{"compound": "La2NAs", "space_group": "P4/nmm", "method": "r2SCAN", "remark": "doubtful: the gap is so narrow that the bands may be crossed or inverted", "theoretical smallest valence-to-conduction band gap at the same k-point [eV]": 0.065}
{"compound": "orthorhombic Mg₂Pb₃S₃Se₂", "space_group": "Imm2", "system": "+2% biaxial strain parallel to (001)", "method": "r2SCAN", "cell volume per atom [Å³ per atom]": 25.1}
{"compound": "monoclinic C₃₀H₁₀F₆N₂O₄S₂", "space_group": "P2₁/c", "system": "at a pressure of 2 GPa", "method": "r²SCAN+D3(BJ)", "d_max from H to its first coordination shell [Å]": 1.081, "relative volume change [%]": -9.824}
{"compound": "orthorhombic PtAgCu₂", "space_group": "Pmm2", "method": "r2SCAN", "cell volume per atom [Å³ per atom]": 14.0}